| Crystal | Space group | Method | Calculated minimum vertical gap between the valence and conduction bands [eV] | Bandgap calculated with spin–orbit coupling (SOC) [eV] | Calculated direct band gap with SOC [eV] |
|---|---|---|---|---|---|
| Se4 Sn1 Tl2 Zn1 | I-42m, No. 121 | HSE06 | 0.96 | 0.76 | 0.76 |